Simulation summary

Be3P2 in P42/nmc
functional: hybrid DFT (HSE06)
computed band gap: 1.41 eV

tetragonal Mg$_2$CoO$_4$ in P4$_1$22, No. 91
functional: r²SCAN+U
modulus of elasticity in shear: 75 GPa
elastic modulus: 197 GPa

orthorhombic In$_2$Sn$_2$S$_5$ in Pmmn, No. 59
functional: r²SCAN+rVV10
magnetic moment per atom: 0.00 μ_B/atom

trigonal YSc$_4$N$_5$ in P$\bar{3}$m1, No. 164
functional: DFT (r2SCAN)
theoretical density: 4.68 g cm⁻³
E$_{compound}$ − E$_{competing}$ phases: 42 meV/atom
E$_{coh}$: 6.51 eV/atom

trigonal Cu$_5$AlO$_3$S in P$\bar{3}$m1, No. 164
functional: r²SCAN+rVV10
enthalpy of formation: -1.08 eV/atom

BaFeTe3 in P-1
functional: DFT (r2SCAN)
theoretical density: 5.41 g cm⁻³
E$_{compound}$ − E$_{competing}$ phases: 219 meV/atom
E$_{coh}$: 3.40 eV/atom

triclinic Cs$_4$CuGaTe$_4$ in P$\bar{1}$, No. 2
functional: r²SCAN+rVV10
magnetic moment per atom: 0.00 μ_B/atom

trigonal Mn$_3$CrTe$_6$ in P$\bar{3}$1c, No. 163
functional: r²SCAN with spin-orbit coupling, self-consistent
MAE per unit volume K in r2SCAN with self-consistent spin-orbit coupling: 1.15 MJ/m³
MCA energy per magnetic atom calculated self-consistently with r²SCAN: 0.474 meV